DFT results

* tetragonal Bi$_2$O$_2$Te(101) with a tetragonal Zr$_9$S$_2$(110) overlayer: r2SCAN+rVV10 (remark: this method failed a lab check: work of separation) work of separation 3.34 J/m²
* monoclinic Al$_2$O$_3$(100) with a hexagonal InGaO$_3$(11$\bar{2}$0) overlayer: r2SCAN+rVV10 work of separation 1.19 J/m², shortest distance across 1.85 Å, interface dipole -0.98 eV
* hexagonal ZnO(10$\bar{1}$0) with an orthorhombic CoGe$_2$(110) overlayer: r2SCAN+rVV10 shortest distance across 1.87 Å, interface dipole 0.04 eV
* LaOCl(001)–Ir(001) interface: r2SCAN+rVV10 with HSE06 band edges electron barrier 2.29 eV
* 4H-SiC channel with an a-Tb$_{0.6}$Sc$_{0.4}$O$_{1.5}$ dielectric: r2SCAN (remark: a learned potential made the glass) insulator density 6.415 g/cm³, insulator's optical permittivity 3.950
* TiAl$_3$/Ga$_2$AsP(001) Schottky contact: r2SCAN interface energy 0.69 J/m²
* monoclinic As$_2$Se$_3$(010) with an orthorhombic KAs(010) overlayer: r2SCAN+rVV10 work of separation 0.33 J/m², shortest distance across 3.09 Å, interface dipole -1.86 eV
* orthorhombic PbBr2(100) on a cubic Rb2PtCl6(110) substrate: r2SCAN+rVV10 with HSE06 band edges valence offset (film less substrate) 0.83 eV